Calculations on InGeTe in R-3m with r2SCAN+rVV10 yield a theoretical band gap of 0.00 eV.
With rVV10, we obtain for Sc2SnS4 in R-3m a theoretical band gap of 0.00 eV.
Calculations on half-Heusler PtTiGe in F-43m, no. 216 (at p = 12 GPa) with DFT (LDA) yield a theoretical band gap of 0.92 eV.
With DFT-PBEsol, we obtain for triclinic In2AsPSe6Te2 in P1, no. 1 a theoretical band gap of 0.68 eV.
Calculations on monoclinic Cd3SnSTe3 in Pm, no. 6 with N12 yield a theoretical band gap of 0.00 eV.
With DFT-PBEsol, we obtain for monoclinic Cd3LiTlO4 in Cm, no. 8 a theoretical band gap of 1.23 eV.
With DFT-HSE06, we obtain for rhombohedral SnMnNa2Cl6 in R3, no. 146 (in the Na2MnSnBr6 lattice) a theoretical band gap of 3.96 eV.
With DD-PBE0, we obtain for orthorhombic GaIn2YN4 in Pmm2, no. 25 a theoretical band gap of 1.77 eV.